Computed values

antipolar orthorhombic (Pbca) HfO2 with Y on 3.12% of the cation sites, Gd on 3.12% of the cation sites and compensating vacancies on 1.56% of the O sites, stress-free, one quasi-random Hf30YGdO63 cell; PBEsol (remark: not checked against measurements; 4f levels left out); calculated band gap (counting any defect levels) 3.52 eV
non-polar orthorhombic HfO2 (space group Pbcn) co-doped with 6.25 cat.% Sc and 6.25 cat.% Nb, stress-free, one quasi-random Hf28Sc2Nb2O64 cell; r²SCAN (remark: not checked against measurements); calculated band gap (counting any defect levels) 4.05 eV